Simulation summary

[DFT-r2SCAN] Ba₂SnOF₆ (Cc): formation energy = -3.51 eV/atom
[DFT-r2SCAN] NbRuRhAu (Pmmm): formation energy = -0.25 eV/atom
[DFT-r2SCAN] Cr₂Pd₆Au (Fmmm): formation energy = -0.14 eV/atom
[r²SCAN+U] DyFe2PaO8 (I-4m2): formation energy = -2.58 eV/atom
[DFT-r2SCAN] Ni₂ZnP (Pnma): formation energy = -0.39 eV/atom
[r²SCAN+U] LiUF5 (I41/a): formation energy = -3.80 eV/atom
[DFT-r2SCAN] Ga₃Sn (I4/mmm): formation energy = 0.20 eV/atom
[DFT-r2SCAN] ThNiSiH (P3m1): formation energy = -0.77 eV/atom
[DFT-r2SCAN] KCuPaS₄ (P2₁/m): formation energy = -1.35 eV/atom
[r²SCAN+U] Na₃Co₂MnO₆ (C2/m): formation energy = -1.67 eV/atom
[r²SCAN+rVV10] Ag₂BiInS₄ (Pmn2₁): formation energy = -0.37 eV/atom
[r²SCAN+U] Ag₂Cu₄F₉ (P1̄): formation energy = -1.56 eV/atom